rock-salt BiSc was studied in DFT (PBEsol), where its formation energy equals -0.74 eV per atom.
the Ga5PtY (001) surface (space group P4/mmm) was studied in DFT (r2SCAN), where its surface energy equals 0.86 J/m².